{"formula": "anatase-type TiO2 containing 2 oxygen vacancies and 4 Ti-site In for every 8 formula units", "case": "space group C2/m, lowest-energy configuration sampled, fully relaxed at zero pressure", "xc": "r²SCAN+rVV10", "remark": "not checked against measurements; the anatase cell is partly reconstructed", "In effective coordination number": 5.9, "largest indium shift from the ideal position [Å]": 1.00, "largest oxygen shift from the ideal position [Å]": 1.24}
{"formula": "non-polar orthorhombic (Pbcn) HfO2 with In on 12.5% of the cation sites and compensating vacancies on 3.12% of the O sites", "case": "stress-free, one quasi-random Hf28In4O62 cell", "xc": "r²SCAN+rVV10", "effective coordination number of indium": 5.2, "average bond length lav of In [Å]": 2.121, "effective coordination number of hafnium": 5.7, "average bond length lav of Hf [Å]": 2.076, "effective coordination number of oxygen": 2.9, "average bond length lav of O [Å]": 2.082}
{"formula": "monoclinic ZrO2 (P21/c) alloyed with In and Nb at 12.5% and 12.5% of the metal sites, respectively", "case": "fully relaxed Zr24In4Nb4O64 supercell, one special quasi-random structure", "xc": "r²SCAN+rVV10", "effective coordination number of indium": 6.5, "average bond length lav of In [Å]": 2.187, "effective coordination number of zirconium": 6.7, "average bond length lav of Zr [Å]": 2.140, "effective coordination number of niobium": 6.4, "average bond length lav of Nb [Å]": 2.040}
{"formula": "monoclinic Hf0.5Zr0.5O2 (P21/c) alloyed with In and Ta at 6.25% and 6.25% of the metal sites, respectively", "case": "fully relaxed Hf14Zr14In2Ta2O64 supercell, one special quasi-random structure", "xc": "r²SCAN+rVV10", "effective coordination number of indium": 6.5, "average bond length lav of In [Å]": 2.188, "effective coordination number of hafnium": 6.7, "average bond length lav of Hf [Å]": 2.127, "effective coordination number of zirconium": 6.7, "average bond length lav of Zr [Å]": 2.139}
{"formula": "tetragonal (P42/nmc) HfO2 with In on 6.25% of the cation sites and compensating vacancies on 1.56% of the O sites", "case": "clamped to the polar phase's (111) plane at -2% biaxial strain, in its own lowest orientation, one quasi-random Hf30In2O63 cell", "xc": "r²SCAN+rVV10", "remark": "the tetragonal cell is distorted, and is tetragonal only on average", "effective coordination number of indium": 5.8, "average bond length lav of In [Å]": 2.180, "effective coordination number of hafnium": 6.3, "average bond length lav of Hf [Å]": 2.121, "effective coordination number of oxygen": 3.2, "average bond length lav of O [Å]": 2.125}
{"formula": "anatase TiO2 with 1 In for Ti and 1 interstitial H in 8 formula units", "case": "lowest arrangement found, stress-free, space group Cm", "xc": "r²SCAN+rVV10", "remark": "not checked against measurements", "In effective coordination number": 5.7, "largest indium shift from the ideal position [Å]": 0.01, "largest oxygen shift from the ideal position [Å]": 0.45, "mean distance between hydrogen and its coordinating neighbours [Å]": 0.979, "d_min of H bonds [Å]": 0.979, "H effective coordination number": 1}
{"formula": "monoclinic (P21/c) ZrO2 with In on 3.12% of the cation sites and Nb on 3.12% of the cation sites", "case": "stress-free, one quasi-random Zr30InNbO64 cell", "xc": "r²SCAN+rVV10", "effective coordination number of indium": 6.6, "average bond length lav of In [Å]": 2.196, "effective coordination number of zirconium": 6.7, "average bond length lav of Zr [Å]": 2.141, "effective coordination number of niobium": 6.4, "average bond length lav of Nb [Å]": 2.043}
{"formula": "In-doped m-ZrO2 (P21/c), 12.5 cat% In, with 3.12% compensating O vacancies", "case": "fully relaxed Zr28In4O62 supercell, one special quasi-random structure", "xc": "r²SCAN+rVV10", "effective coordination number of indium": 6.0, "average bond length lav of In [Å]": 2.172, "effective coordination number of zirconium": 6.5, "average bond length lav of Zr [Å]": 2.135, "effective coordination number of oxygen": 3.4, "average bond length lav of O [Å]": 2.140}
{"formula": "HfO2, tetragonal, S.G. P42/nmc, cation sites 3.12% In and 3.12% Ta", "case": "fully relaxed Hf30InTaO64 supercell, one special quasi-random structure", "xc": "r²SCAN+rVV10", "effective coordination number of indium": 5.9, "average bond length lav of In [Å]": 2.171, "effective coordination number of hafnium": 6.5, "average bond length lav of Hf [Å]": 2.133, "effective coordination number of tantalum": 5.4, "average bond length lav of Ta [Å]": 1.986}